Simulation summary

Mn<sub>6</sub>PdPt<sub>3</sub>Ni<sub>4</sub> (No. 1); DFT-PBEsol (remark: not the ground state); formation energy per atom: -0.01 eV/atom
lead telluride (PbTe) (No. 194), +2% axial strain along [0001] at fixed cross-section; DFT-r2SCAN; strong-absorption edge at α = 10 × 10⁴ cm⁻¹: 1.761 eV; power reflection coefficient at 589 nm: 59.26 %; RI at 589 nm: 6.168; extinction coefficient at 589 nm: 3.029; RI at 193 nm: 0.570; extinction coefficient at 193 nm: 1.909 [experiment: unstrained PbTe (Fm-3m): refractive index 5.5 (infrared, over 3.5-40 um)]
Sn5C4O (Immm), +1.5% biaxial strain in the (001) plane; DFT-r2SCAN; density of electronic states g(E) within roughly 0.2 eV on either side of the Fermi level: 0.145 states/eV per atom; strain energy: 6.334 meV atom⁻¹; average in-plane normal stress (+ tensile, − compressive): 4.724 GPa
Na<sub>2</sub>PtS<sub>2</sub> (No. 71); DFT-PBEsol (remark: doubtful); conduction-band effective mass: 0.39 m_0